Simulation summary

Q: What does DFT-r2SCAN give for MgHgSeS (P3m1) (temperature: 900, carriers: holes, doping: 19)?
A: The mobility of holes at 900 K by AMSET along the second-best axis is 3 cm²/(V s), the share of polar phonons in the pure crystal's scattering of holes at 900 K is 96 %, the rate at which polar phonons scatter holes in the pure crystal at 900 K is 541.1 per ps, the mobility with 10¹⁹ holes per cm³ at 900 K by AMSET is 2 cm²/(V s), the conductivity with 10¹⁹ holes per cm³ at 900 K by AMSET is 3 S/cm and the peak power factor with holes at 900 K by AMSET along the best axis is 10.9 μW/(cm K²).